- YMg₂Al₉ in #166: r2SCAN L* 90, CIELAB red-green coordinate a* -1, b* value -1, CIELAB chroma 1
- TlGdS₂ in #166: r²SCAN+rVV10 net magnetization 0.00 μB/atom